First-principles data

When NaAgC$_2$ (P4/mmm) is calculated with PBEsol+D3(BJ), the harmonic average of the effective mass of holes over crystal directions is 0.946 m_0.
We ran DFT-r2SCAN on a N dopant on an O site (N$_\text{O}$) (next to 2 Bi and 2 In) in In$_2$BiO$_5$ (C2/c) (1 out of 20) and found that its substitutional energy is 3.32 eV.
When CaCuBi (P-62m) is calculated with r2SCAN+D3(BJ)-ATM, the volume is 23.2 Å³ per atom.
We ran r2SCAN+rVV10 on Cu substituting for Fe in FeB4 (Pnnm) (1 in 8) and found that its D(E) averaged from about 0.4 eV below to about 0.4 eV above E$_F$ is 0.305 states/eV per atom.
When a B dopant on a C site (B$_\text{C}$) (next to 3 Hf and 3 Zr) in Hf$_3$ZrC$_2$N$_2$ (R3m) (1 out of 8) is calculated with r2SCAN+D3(BJ), the D(E) averaged from about 0.4 eV below to about 0.4 eV above E$_F$ is 0.213 states/eV per atom.
We ran r2SCAN+SOC on a neutral missing Sn atom (v$_\text{Sn}$) (site 1 of 4) in Sn$_2$Ge$_5$ (P1) (28-atom simulation cell) and found that its D(E) averaged from about 0.4 eV below to about 0.4 eV above E$_F$ is 0.227 states/eV per atom.
We ran DFT-PBEsol on the (100) surface of Ca2Au2Al (C2/c) (14.8 Å film) and found that its WF is 2.81 eV.
We ran SevenNet-0 (machine-learned potential) on a neutral missing O atom (v$_\text{O}$) (site 5 of 5) in H$_2$CuSeO$_5$ (P$\bar{1}$) (36-atom supercell, referenced to the pure elements) and found that its E$_{form}$ is 0.65 eV.
When Sc6ZnSb2 (P-62m) is calculated with DFT-PBEsol, the D(E) averaged from about 0.4 eV below to about 0.4 eV above E$_F$ is 1.309 states/eV per atom.
When Fe$_5$Co$_4$Ni (P4/m) is calculated with DFT-r2SCAN, the D(E) averaged from about 0.2 eV below to about 0.2 eV above E$_F$ is 0.679 states/eV per atom, the spin polarisation of the electronic states near the Fermi level is -64.52 % and the largest on-site spin moment is 3.123 μB.
We ran mBEEF on a B dopant on a C site (B$_\text{C}$) (site 3 of 3) in Hf$_4$NbC$_5$ (R$\bar{3}$m) (1 out of 20) and found that its D(E) averaged from about 0.4 eV below to about 0.4 eV above E$_F$ is 0.191 states/eV per atom.
We ran DFT-PBEsol on CsVN$_2$ (Fd$\bar{3}$m) (remark: doubtful) and found that its heat of formation is -0.90 eV/atom.